| Compound | Symmetry | Theory | Result | lab value |
|---|---|---|---|---|
| Nb<sub>5</sub>W<sub>4</sub> intermetallic | I4/mmm | r²SCAN | ratio of the second-greatest to the greatest of the three principal plasma energies 0.81; share of sunlight that a flat surface absorbs 33 %; transmittance of daylight through a film 10 nm thick 19 %; plasmonic quality −ε1/ε2 at 633 nm 0.10; reflectance at 633 nm 59 %; contrast of the reflectance between polarisations at 633 nm 0 points | - |
| B1 ScN | - | r²SCAN | lattice thermal conductivity along a at 300 K by the Boltzmann equation in r2SCAN 39.35 W/(m K); lattice thermal conductivity along b at 300 K by the Boltzmann equation in r2SCAN 39.35 W/(m K); lattice thermal conductivity along c at 300 K by the Boltzmann equation in r2SCAN 39.35 W/(m K); free path beyond which half of the heat is carried at 300 K by the Boltzmann equation in r2SCAN 46.0 nm; mean lattice thermal conductivity with one isotope of each element at 300 K by the Boltzmann equation in r2SCAN 39.36 W/(m K); share of the heat-carrying phonons' scattering that is by four-phonon collisions at 300 K by the Boltzmann equation in r2SCAN 5.3 % | thermal conductivity = 27.9 W/(m K) (cubic) |
| Y3GaO | Pnma | r²SCAN | density 5.56 g/cm³; cohesive energy 5.16 eV/atom; states at Fermi level 0.626 per eV per atom | - |
| KAgCO<sub>3</sub> | Ibca | r2SCAN+rVV10 | density 4.12 g/cm³; energy above competing phases -38 meV/atom; cohesive energy 4.84 eV/atom | KAgCO3 (phase not stated): density = 3.769 g/cm³ |